DFT results

## In-Zn-O in the amorphous phase (In:Zn at. ratio 2:1), O atom (bonded to 4 In; 3.24 Å from the defect) at interstitial H (charge -1; as H on metal; nearest metals Zn at 1.7 Å, In at 1.9 Å, Zn at 2.8 Å, Zn at 3.0 Å and Zn at 3.4 Å)
r²SCAN results
remark: such values missed their lab check; a learned potential made the glass; usually not the lowest form at this charge; includes a lasting rearrangement of the glass
quadrupole coupling C_Q of ¹⁷O: 1.95 MHz
field-gradient asymmetry η: 0.13

## amorphous indium gallium zinc oxide with an atomic ratio of In:Ga:Zn = 1:4:1, O atom (bonded to 1 In, 1 Ga and 1 Zn; 1.69 Å from the defect) at interstitial H (charge +1; as a hydroxyl; nearest metals Ga at 2.2 Å, Zn at 2.4 Å, Ga at 2.7 Å, In at 2.8 Å and In at 2.9 Å)
HSE06 on r²SCAN geometries results
remark: such values missed their lab check; a learned potential made the glass
quadrupole coupling C_Q of ¹⁷O: -4.17 MHz

## amorphous InGaZnO4 of low density (4.75 g/cm³), O atom (bonded to 1 Ga and 2 Zn; 2.69 Å from the defect) at an O vacancy with one H 4.3 Å away (charge +1; as H on metal; the missing O was bonded to 2 In and 1 Ga; the metals nearest to the vacant site are Ga at 1.9 Å, In at 2.4 Å, In at 2.9 Å, Zn at 3.3 Å and Zn at 4.0 Å)
r²SCAN results
remark: such values missed their lab check; a learned potential made the glass
quadrupole coupling C_Q of ¹⁷O: -4.15 MHz
field-gradient asymmetry η: 0.85

## In2O3 in the amorphous state, O atom (bonded to 4 In; 2.61 Å from the defect) at interstitial H (charge +1; as a hydroxyl; nearest metals In at 2.5 Å, In at 2.6 Å, In at 2.7 Å, In at 2.8 Å and In at 3.0 Å)
r²SCAN results
remark: such values missed their lab check; a learned potential made the glass
quadrupole coupling C_Q of ¹⁷O: 2.47 MHz
field-gradient asymmetry η: 0.57